Simulation summary

diamond cubic Si (Fd-3m), As on Si's site next to C on Si's site, in its lowest form at each charge; DD-r2SCAN; lowest principal elastic dipole moment at charge -1 and E_F = E_v (positive sign: defect expands the lattice): -17.0 eV; middle of the three eigenvalues of the elastic dipole P, charge state q = -1, Fermi level pinned at the VBM, P > 0 for expansion: -17.0 eV; highest principal component of the elastic dipole tensor, P_max (charge state -1, Fermi level at the valence band maximum, positive for expansion of the host): 4.0 eV
a single Ag adatom on bare α-Al2O3(0001); HSE06//r2SCAN+rVV10 (remark: the same calculation in r2SCAN+rVV10 missed its lab check on barriers); hopping barrier along the easiest diffusion direction: 0.171 eV
one W adatom on 0.25 ML Cl/Ru(0001); r2SCAN+rVV10 (remark: not checked against measurements; the adatom is metastable, as it's lower once it enters or rearranges the surface; it has partly or wholly broken a bond of the surface; the slab's magnetism may be an artefact; the added element's arrangement is assumed); hopping barrier along the easiest diffusion direction: 1.103 eV
MoO2Cl2 adsorbed on the Mo (110) facet; detailed balance with unit sticking on rev-vdW-DF2 (remark: this method missed its lab check on binding energies); common logarithm of the desorption rate coefficient k_des in s⁻¹ at 200 °C: -34.4; common logarithm of the desorption rate coefficient k_des in s⁻¹ at 300 °C: -25.3; common logarithm of the desorption rate coefficient k_des in s⁻¹ at 400 °C: -18.9
surface step SiCl(ads) → Cl(ads) + Si(ads) on Mo5Si3(110) with Si termination; optB88-vdW//rev-vdW-DF2 (remark: not checked against measurements); energy change of the surface reaction, each species adsorbed on its own: -0.09 eV
hydroxylated monoclinic HfO2(-111), with 2.3 terminal OH and 2.3 bridging OH per nm², band of the Mo-C stretch of C bonded to Mo and O (one mode per cell) at the reacting site after the step Mo(CO)6 → Mo(CO)5* + CO, 1.3 nm² cell; rev-vdW-DF2 (remark: such values missed their lab check in r2SCAN+rVV10; the product may have lower forms); harmonic wavenumber: 472 1/cm
F on O's site in amorphous InGaZnO4 of low density (5.24 g/cm³), charge -1, as a fluoride ion, with two electrons trapped near it, with F bonded to Ga at 1.96 Å, Zn at 2.11 Å, In at 2.47 Å; r2SCAN (remark: a learned potential made the glass); highest harmonic wavenumber of the defect with the host atoms frozen: 335 1/cm; Bader partial charge on that fluorine: -0.80 e
wurtzite-structure Al0.75Sc0.25N with 8.33% of its cation sites occupied by Ga, (0001) film, ε_xx = ε_yy = -1%, single SQS cell (Al32Sc12Ga4N48), single ferroelectric domain; r2SCAN+rVV10 (remark: not checked against measurements); stress-form piezoelectric constant (e33): 1.83 C/m2; stress-form piezoelectric constant (e31): -0.73 C/m2; stress-form piezoelectric constant (e15): -0.35 C/m2; substrate-clamped piezoelectric coefficient (e31,f): -1.58 C/m2
bare Cu(111), Cl atom (in Cl3MoO; bonded to Mo) of reacted MoOCl4 (split into Cl3MoO (on Cu) and Cl (on Cu)), coverage 1.14 per nm²; r2SCAN+rVV10 (remark: other products may be lower); d_Cl-Mo: 2.30 Å; vertical offset Δz from the highest non-H atom of the pre-adsorption surface: 4.2 Å
solid In(iPr-guan)2(NMe2), molecular solid, P21/c, 4 f.u. per primitive cell, assumed isostructural with the gallium analogue; rev-vdW-DF2 (remark: this method missed its lab check on differences between like compounds; this functional's sublimation energies depend on the pseudopotentials); ΔE_sub (static, no vibrations): 132.7 kJ mol⁻¹; Δ_subH at 298 K (approximated by static Δ_subE − 2RT): 127.7 kJ mol⁻¹; energy required to separate the crystal into isolated molecules frozen at their crystal geometry: 141.1 kJ mol⁻¹; conformational energy change from the in-crystal to the relaxed gas-phase geometry: -8.5 kJ mol⁻¹
amorphous Si3N4 with 4.3 NH2 and 4.3 NH per nm², reaction N-H* + SiMe3(NMe2) → N-SiMe3* + HNMe2 (first ligand exchange), 1.16 nm² surface cell; RPBE//r2SCAN+rVV10 (remark: not checked against measurements; one patch of a glass that a learned potential made); reactant adsorption energy (negative if bound): 0.33 eV; reaction energy at the most stable site found, from separated reactants to separated products: -0.05 eV
amorphous InGaZnO_x (In/Ga/Zn molar ratio 3/1/1), Ga atom (with a share of the trapped electrons; neighbours O at 1.92, 1.94 and 2.04 Å; nearest metal In at 2.76 Å; 1.43 Å from the defect) at an O vacancy holding one H (charge -1; as H on metal; the missing O was bonded to 3 In and 1 Ga; nearest metals Ga at 1.4 Å, In at 2.0 Å, In at 2.5 Å, In at 3.6 Å and Ga at 3.9 Å); LAK ΔSCF on r2SCAN geometries (remark: not checked against measurements; a learned potential made the glass; metals trap two of the electrons, and in HSE06 such forms are almost never as stable as charge +1; without the cell's charged background, about 0.2 eV higher per unit of positive charge); gallium 2p core-level binding energy minus its mean value in the film without defects: -0.02 eV
α-quartz silicon dioxide (P3_221), mercury replacing silicon, overall spin moment 1 μB when the defect charge is -1, 0 μB when it is -2, metastable arrangement when it is -2; DD-r2SCAN (remark: such values missed their lab check); lattice relaxation energy in charge state -1, starting from the relaxed structure of charge state -2: 1.21 eV; dimensionless Huang–Rhys coupling constant S for the defect relaxing in charge state -1 from its charge -2 geometry: 45; effective harmonic phonon energy of the q = -1 potential energy curve in the -1/-2 configuration coordinate diagram: 21 meV; lattice relaxation energy in charge state -2, starting from the relaxed structure of charge state -1: 1.47 eV; dimensionless Huang–Rhys coupling constant S for the defect relaxing in charge state -2 from its charge -1 geometry: 53; effective harmonic phonon energy of the q = -2 potential energy curve in the -1/-2 configuration coordinate diagram: 23 meV
gaseous PO2H, name: hydridodioxophosphorus; CCSD(T)//ωB97X-D3(BJ) (remark: not checked against measurements); vertical ionization potential: 12.91 eV; adiabatic ionisation energy: 12.42 eV; AEA: 1.17 eV; VDE of the anion: 2.14 eV
gas-phase reaction NiI2 + H2 → NiHI + HI; transition-state theory on ωB97M-V//PBE0-D3(BJ) (remark: not checked against measurements; the saddle lies below the separated products; oxidative addition wasn't searched); decadic logarithm of the rate per molecule (s⁻¹) at T = 200 °C with 100 Pa of the co-reactant: -7.4; decadic logarithm of the rate per molecule (s⁻¹) at T = 300 °C with 100 Pa of the co-reactant: -4.9; decadic logarithm of the rate per molecule (s⁻¹) at T = 400 °C with 100 Pa of the co-reactant: -3.2
pristine NiSi(010) in the Pnma setting with b as the smallest lattice parameter, S atom (in F3S; bonded to 3 F, and to Ni of the surface) of reacted SF6 (split into F3S (on Ni) and 3 × F (on Si)), at a coverage of 0.89/nm²; RPBE ΔSCF on r2SCAN+rVV10 geometries (remark: not checked against measurements; the thin slab distorts; the surface is metastable, as it has a lower form; other products may be lower); ΔBE(S 2p3/2) vs. S bonded to 6 F in gas-phase SF6, after adding the work function Φ of the adsorbate-free surface: -7.69 eV
amorphous InGaZnO_x (In/Ga/Zn molar ratio 4/1/1), O atom (neighbours In at 2.09 Å (which has 4 O), Zn at 2.22 Å (5 O), In at 2.22 Å (5 O), In at 2.28 Å (6 O)), pristine, quenched model 4, 1 eV broadening, energies calibrated against the measured ZnO peak; r2SCAN with a full core hole (remark: such values missed their lab check; a learned potential made the glass); E_onset (O K-edge, σ = 0.25 Mb): 531.66 eV; normalized first moment of the O K-edge XAS spectrum over 528–548 eV: 537.75 eV; O K-edge NEXAFS peak position (1st of 2): 533.8 eV; position of the 2nd of 2 oxygen K-edge absorption peaks: 545.7 eV
gas-phase protolytic ligand exchange between RhCl(CO)2 and (CH3)3CNH2 forming Rh((CH3)3CNH)(CO)2 and HCl; collision-limit rate theory on ωB97M-V//ωB97X-D3(BJ) (remark: this method missed its lab check on rates; no saddle was found, and the real rate may be far lower; the pair may be trapped as a complex); log10 of an upper limit on the reaction probability per collision at 100 °C in the high-pressure limit: -12.1; log10 of an upper limit on the reaction probability per collision at 200 °C in the high-pressure limit: -9.9; log10 of an upper limit on the reaction probability per collision at 300 °C in the high-pressure limit: -8.5; log10 of an upper limit on the reaction probability per collision at 400 °C in the high-pressure limit: -7.5
h-boron nitride (P6_3/mmc), nitrogen–boron divacancy, at the measured lattice, charge -1, spin 1/2, about C2v symmetry, nucleus: B with 3 N at 1.39 to 1.47 Å, 1.39 Å from the atom with the most spin, mean of 2 alike; r2SCAN on HSE06 geometries (remark: in a test radical the isotropic part was over 25% off the all-electron value); isotropic component of the boron-11 hyperfine interaction: -11.6 MHz; A_dip(¹¹B) (A∥ = A_iso + 2A_dip): 3.28 MHz
Ga-Zn-O in the amorphous phase (Ga:Zn at. ratio 5:1), O atom (neighbours Ga at 1.89 Å (which has 4 O), Ga at 1.94 Å (4 O), Zn at 2.01 Å (4 O); 2.6 Å from the defect) at an O vacancy holding one H (charge 0; as H on metal; the missing O was bonded to 3 Ga; nearest metals Ga at 1.6 Å, Ga at 1.7 Å, Ga at 1.9 Å, Zn at 3.2 Å and Ga at 3.3 Å); HSE06 on r2SCAN geometries (remark: not checked against measurements; a learned potential made the glass; this form is never the stable one in HSE06); ¹⁷O isotropic hyperfine coupling constant: -197 MHz; principal ¹⁷O HFCC (smallest in magnitude): -179 MHz; intermediate-magnitude principal component of the oxygen-17 hyperfine interaction: -180 MHz; largest-magnitude ¹⁷O A-tensor principal component: -231 MHz
freestanding (100)-oriented tetragonal Hf0.5Zr0.5O2 (P42/nmc) thin film with a thickness of 8 cation layers, 2 H2O adsorbed on each side of the slab per 37 Å² cell, Hf and Zr on alternating planes, indexed to a 3.6 × 3.6 × 5.2 Å bulk cell; r2SCAN+rVV10 (remark: not checked against measurements); interlayer separation Δz between cation planes 1 and 2 (plane 1 at the surface, two-face average): 1.482 Å; interlayer separation Δz between cation planes 2 and 3 (plane 1 at the surface, two-face average): 2.008 Å; interlayer separation Δz between cation planes 3 and 4 (plane 1 at the surface, two-face average): 1.676 Å; interlayer separation Δz between cation planes 4 and 5 (plane 1 at the surface, two-face average): 1.892 Å
WOCl(ads) on Si-terminated WSi2(112), tetragonal phase; RPBE//rev-vdW-DF2 (remark: the same calculation in rev-vdW-DF2 missed its lab check); E_ad (negative = bound): -4.98 eV; E_form using solid W and HCl, H2O and H2 gases as references: -1.58 eV
bilayer of α-In2Se3 (fourfold side up) on α-In2Se3 (fourfold side down) with its upper layer shifted 1/6 of the cell's long diagonal from AbBcA AcBbA stacking, at +2% biaxial strain, sites lettered from the bottom, anions in capitals, AbBcA BaCcB is at 1/3; r2SCAN+rVV10 (remark: not checked against measurements); relative energy ΔE (reference: AbBcA BaCcB stacking): 66.19 meV per unit cell; spacing of the atomic planes bounding the van der Waals gap: 3.379 Å; potential step (top vacuum minus bottom vacuum): 17.9 mV
the gas-phase reaction SiCl3(CH2CH2CH3) + Si(NH2)4 → SiCl2(NH2)(CH2CH2CH3) + SiCl(NH2)3, second reactant: a molecular model of an amino group; surface modeled: silicon nitride; PW6B95-D3(BJ)//ωB97X-D3(BJ) (remark: not checked against measurements); enthalpy of reaction at 298 K: -14.6 kJ mol⁻¹